Simulation summary

We ran DFT-PBEsol on Zn4SSeTe2 (P3m1) and found that its elastic constant C13 is 33.83 GPa, its elastic constant C33 is 114.3 GPa, its elastic constant C44 is 21.38 GPa, its Poisson's ratio (Hill average) is 0.305, its longitudinal speed of sound in a polycrystal is 4.145 km/s and its transverse speed of sound in a polycrystal is 2.195 km/s.
We ran DFT-HSE06 on IrCuAl2 (P-6m2) and found that its elastic constant C13 is 110.2 GPa, its elastic constant C33 is 284.7 GPa, its elastic constant C44 is 68.28 GPa, its Poisson's ratio (Hill average) is 0.288, its longitudinal speed of sound in a polycrystal is 5.226 km/s and its transverse speed of sound in a polycrystal is 2.850 km/s.